DFT results

With r2SCAN, we obtain for a P dopant on a Si site adjacent to a P dopant on a Si site (P_Si–P_Si) in beta-Si3N4 (space group P63/m) (charge -2) a Bader charge on a single Si atom at 3.7 Å from the defect centre of 3.08 e, a Bader charge on a single N atom at 3.8 Å from the defect centre of -2.25 e and a Bader charge on a single Si atom at 4.0 Å from the defect centre of 3.08 e.

Calculations on a vacant Si site adjacent to a P dopant on a Si site (Va_Si–P_Si) in alpha-quartz SiO2 (space group P3221) (charge -3, atom: Si with 5 O at 1.63 to 1.83 Å, 1.8 Å from the defect) with r2SCAN yield a net Bader charge on Si in the ground state of 3.25 e and a defect-induced change in the Bader charge on silicon of 0.02 e.

With r2SCAN on r2SCAN+rVV10 geometries, we obtain for a surface Si atom (bonded to 2 Si and Ge, and to N of the adsorbate; 0.6 Å below the adsorbate-free surface's top heavy atom) beside intact adsorbed pyridine on Si0.5Ge0.5(100)-p(2×2) (clean, asymmetric-dimer model) (coverage 0.82 per nm²) (remark: one random arrangement of the alloy) a Si Bader charge (ground state) of 0.33 e and a Si Bader charge (core-hole state, incl. hole charge) of -0.37 e.

With r2SCAN on r2SCAN+rVV10 geometries, we obtain for a surface Si atom (bonded to 2 Co and 2 Si, and to F of the adsorbate; level with the adsorbate-free surface's top heavy atom) beside reacted F2 (split into 2 × F (on Si)) on adsorbate-free (111) surface of CoSi2 with Si/Co/Si as its top three atomic layers (coverage 0.91 per nm²) (remark: other products may be lower) a Si Bader charge (ground state) of 1.13 e and a Si Bader charge (core-hole state, incl. hole charge) of 0.36 e.

With r2SCAN on r2SCAN+rVV10 geometries, we obtain for a surface Si atom (bonded to 3 Si, and to S of the adsorbate; 0.4 Å below the adsorbate-free surface's top heavy atom) beside reacted SF6 (split into F3S (on Si) and 3 × F (on Si)) on clean (100) surface of silicon with p(2×2) ordering of buckled dimers (coverage 0.85 per nm²) (remark: other products may be lower) a Si Bader charge (ground state) of 0.31 e and a Si Bader charge (core-hole state, incl. hole charge) of -0.82 e.

Calculations on a Si atom (in C3H7Cl2Si; bonded to C and 2 Cl, and to 2 O of the surface) of the adsorbed product of the step O-H* + Si(nPr)Cl3 → O-Si(nPr)Cl2* + HCl on hydroxylated (-111) face of monoclinic-phase HfO2 bearing 2.3 terminal and 2.3 bridging OH groups per square nanometer (coverage 0.76 per nm²) with r2SCAN on r2SCAN+rVV10 geometries (remark: the product may have lower forms) yield a Si Bader charge (ground state) of 2.92 e, a Si Bader charge (core-hole state, incl. hole charge) of 2.36 e and an adsorbate's uptake of Bader electrons in response to core ionisation (overstates the charge transfer) of 0.47.

Calculations on a surface Si atom (bonded to 4 Ni and Si, and to Si of the adsorbate; 0.1 Å above the adsorbate-free surface's top heavy atom) beside reacted SiH3Cl (split into SiH3 (on Ni and Si) and Cl (on Si)) on bare (010) surface of NiSi (space group Pnma, b < a and b < c) (coverage 0.89 per nm²) with r2SCAN on r2SCAN+rVV10 geometries (remark: the thin slab distorts; the surface is metastable, as it has a lower form; other products may be lower) yield a Si Bader charge (ground state) of 0.30 e and a Si Bader charge (core-hole state, incl. hole charge) of -0.76 e.

With r2SCAN on r2SCAN+rVV10 geometries, we obtain for a Si atom (in C2H6Si; bonded to 2 C, and to 3 Co of the surface) of reacted SiMe3Cl (split into C2H6Si (on Co), CH3 (on Co) and Cl (on Co)) on uncovered (0001) face of cobalt (coverage 1.19 per nm²) (remark: other products may be lower) a Si Bader charge (ground state) of 1.54 e, a Si Bader charge (core-hole state, incl. hole charge) of 0.54 e and an adsorbate's uptake of Bader electrons in response to core ionisation (overstates the charge transfer) of 1.38.